Computed values

Measurements on Br3PS (cubic, Pa-3) find a density of 2.85 g/cm³ (290 K, printed as specific gravity). With r2SCAN+D4, we obtain for Br<sub>3</sub>PS (No. 62) a ρ<sub>calc</sub> of 2.98 g/cm^3 and a ΔE vs. competing phases of -34 meV per atom. With HSE06, we obtain for K2TiWO6 (P4mm) a computed energy gap of 2.95 eV. Calculations on Cs<sub>3</sub>InPb<sub>3</sub>Sr (No. 36) with r2SCAN yield an E<sub>f</sub> of -0.42 eV atom⁻¹. With HSE06, we obtain for NaAg(OH)2 (C2/m) a computed smallest direct band-gap energy E<sub>g</sub>,dir of 4.18 eV and a ρ<sub>calc</sub> of 4.00 g/cm^3. With r2SCAN, we obtain for CaEuOTe (No. 129) an E<sub>f</sub> of -2.53 eV atom⁻¹. As measured, PtBr4 (Pbca) has a formation enthalpy of -156.5 kJ/mol (298 K). With r2SCAN+rVV10, we obtain for platinum(IV) bromide (No. 15) an E<sub>f</sub> of -0.30 eV atom⁻¹. With r2SCAN, we obtain for Cs<sub>5</sub>N<sub>3</sub>Se<sub>2</sub> (No. 15) a computed smallest direct band-gap energy E<sub>g</sub>,dir of 2.55 eV. With r2SCAN, we obtain for AlIS (No. 13) a ρ<sub>calc</sub> of 2.87 g/cm^3, a ΔE vs. competing phases of 30 meV per atom and a cohesive energy (E<sub>coh</sub>) of 3.63 eV atom⁻¹. Calculations on Ba<sub>2</sub>GaO<sub>6</sub>Ta (No. 63) with r2SCAN yield an E<sub>f</sub> of -3.00 eV atom⁻¹. Calculations on VCl3 (R-3) with r2SCAN+rVV10 yield a saturation magnetization of 0.25 T and an energy change from FM to the most stable non-FM ordering of 3 meV per magnetic atom. With PBE, we obtain for CsBrCl2 (R-3m) an E<sub>f</sub> of -1.12 eV atom⁻¹. With r2SCAN, we obtain for SrMnSbF (P4/nmm) a ρ<sub>calc</sub> of 5.32 g/cm^3, a ΔE vs. competing phases of -44 meV per atom and a cohesive energy (E<sub>coh</sub>) of 4.17 eV atom⁻¹. Calculations on InKS<sub>2</sub> (No. 122) with HSEsol yield a computed energy gap of 2.95 eV. With r2SCAN+U, we obtain for CrLi<sub>2</sub>O<sub>3</sub> (No. 2) a mean atomic volume of 9.7 A^3/atom. Calculations on Mo<sub>5</sub>Na<sub>2</sub>O<sub>16</sub> (No. 42) with r2SCAN yield an E<sub>f</sub> of -2.08 eV atom⁻¹. With HSE06, we obtain for F<sub>2</sub>OPb<sub>2</sub> (No. 132) a magnetic moment of 0.00 μB/atom. With DD-r2SCANH with spin-orbit coupling, we obtain for InPaO4 (C2/c) a difference between the lowest direct and fundamental band gaps (E<sub>dir</sub> − E<sub>g</sub>) in DD-r2SCANH of 0.06 eV. With r2SCAN, we obtain for C<sub>3</sub>Pb<sub>2</sub>Zr<sub>5</sub> (No. 166) a B<sub>0</sub> of 139 GPa. With r2SCAN+U+rVV10, we obtain for Cl<sub>14</sub>ScTi<sub>6</sub> (No. 1) an E<sub>f</sub> of -1.92 eV atom⁻¹. Calculations on PbSr (No. 63) with r2SCAN yield an E<sub>f</sub> of -0.72 eV atom⁻¹. With HSEsol, we obtain for BaCu<sub>2</sub>Se<sub>4</sub>Ti (No. 28) an E<sub>f</sub> of -1.22 eV atom⁻¹. Calculations on F<sub>6</sub>Mg<sub>2</sub>Mn (No. 136) with r2SCAN yield an E<sub>f</sub> of -3.51 eV atom⁻¹. With r2SCANh, we obtain for SrCaAs (I4/mmm) a magnetic moment of 0.00 μB/atom. Calculations on Li<sub>2</sub>PRu (No. 129) with the learned potential PET-MAD, at its own relaxed structure and not DFT's yield an equilibrium volume predicted by a machine-learned interatomic potential of 18.17 A^3/atom, a MLFF-predicted E<sub>form</sub> after MLFF relaxation of -0.543 eV atom⁻¹ and a machine-learned force field energy above the hull of competing phases at MLFF-optimised geometries of 144 meV per atom.